DFT results

rev-vdW-DF2//r2SCAN+rVV10 gives the reaction Ru(chd)(CO)3 → Ru(CO)3* + chd* (Ru(chd)(CO)3 = tricarbonyl(1,3-cyclohexadiene)ruthenium) on bare Co(0001) slab (0.84 nm² cell) (remark: not checked against measurements) a reaction energy (from the separated reactants to the adsorbed products, with the surface annealed) of -2.58 eV. HSE06-D3(BJ)//r2SCAN+rVV10 predicts that the reaction Si-H* + RuCp2 → Si-Ru(C5H5)* + CpH (with further changes of bonds; RuCp2 = bis(cyclopentadienyl)ruthenium) on hydrogen-passivated Si0.5Ge0.5(100)-(2×1) surface with a single H on every dimer atom (1.22 nm² cell) (remark: not checked against measurements; one random arrangement of the alloy; other bonds change too) has a reaction energy (from the separated reactants to the separated products) of 0.31 eV. rev-vdW-DF2//r2SCAN+rVV10 gives the reaction MoCl5 → MoCl4* + Cl* at a full inhibitor layer of aniline (bound by aniline + OH* → C6H6N* + H2O; 4.9 per nm²), less one molecule per cell, on (0001) facet of wurtzite-type ZnO bearing 5.6 bridging hydroxyl (OH) groups per square nanometer (1.44 nm² cell) (remark: not checked against measurements; in the adsorbed product the ligand only bridges to the surface; other bonds change too; the inhibitors move aside, over an unknown barrier; the polar slab has an unscreened field) a reaction energy (from the separated reactants to the adsorbed products) of -0.68 eV. r2SCAN+rVV10 gives the reaction MoOF4 → MoOF3* + F* on bare cubic-phase TaN(100) with a distortion (1.54 nm² cell) (remark: not checked against measurements; the ideal slab's distortion is peculiar to this cell) a reaction energy (from the separated reactants to the adsorbed products) of -7.13 eV.